Calculated properties

formula  space group  case  method  remark  result  measured
Bi1 Ge1 O6 Pb1 Ta1  F4̄3m  -  GGA-PBE  doubtful  D(E) averaged from about 0.2 eV below to about 0.2 eV above E_F 0.081 states/eV per atom  -
S1 Sb8 Se6 Te5  -  sheet  LDA  doubtful  EA 4.24 eV  -
Sn2Si4C3Ge3  P3m1  +1.6% uniaxial strain along [1-100]  rev-vdW-DF2  -  theoretical electronic band gap 0.00 eV  -
KHgCO3F  P-6m2  -  r²SCAN  -  mean atomic volume 14.8 Å^3/atom  -
In1 N6 Sc2 Y3  P2/m  uniaxial [100] strain of +1.5%  PW91  -  harmonic mean of the directional hole effective masses 0.476 m0  -
Si4 Ti3 V1  Pm  -  LDA  -  mean atomic volume 13.8 Å^3/atom  -
antimony  Fm3̄m  -  LAK  -  D(E_F) 0.719 states/eV per atom; average v_F 13.42 10⁵ m/s  -
rutile (titanium dioxide)  -  under 12 GPa pressure  LDA  doubtful  electron band mass 0.74 m0  TiO2 (anatase, I41/amd) at ambient pressure: electron mass 1 m_e (single crystal)